Computed values

With r²SCAN+rVV10//rev-vdW-DF2, we obtain for Ti(CH3CH(CH3)O)4 adsorbed on Si-terminated C54-TiSi2(111) (remark: the same calculation in rev-vdW-DF2 missed its lab check on binding energies) a free energy of adsorption with harmonic vibrational contributions at 200 °C and 10 Pa of -0.38 eV, a free energy of adsorption with harmonic vibrational contributions at 300 °C and 10 Pa of -0.04 eV and a free energy of adsorption with harmonic vibrational contributions at 400 °C and 10 Pa of 0.30 eV.
With r²SCAN+rVV10//rev-vdW-DF2, we obtain for Al(CH3CH(CH2)CH3)2(acac) adsorbed on Al/Cu-terminated η2-CuAl(001) (axes b < c < a) (acac: acetylacetonate) (remark: the same calculation in rev-vdW-DF2 missed its lab check on binding energies) a free energy of adsorption with harmonic vibrational contributions at 200 °C and 10 Pa of -0.95 eV, a free energy of adsorption with harmonic vibrational contributions at 300 °C and 10 Pa of -0.61 eV and a free energy of adsorption with harmonic vibrational contributions at 400 °C and 10 Pa of -0.27 eV.